IrGe (space group Pnma, #62) was studied in PBEsol, where its DOS within ~0.4 eV of E_F equals 0.530 states/eV per atom, its G_H equals 63.38 GPa, its Hill Young's modulus E_H equals 171.3 GPa, its ν_H equals 0.351, its v_L (polycrystal) equals 4.402 km s⁻¹ and its transverse acoustic velocity v_T in polycrystalline form equals 2.109 km s⁻¹.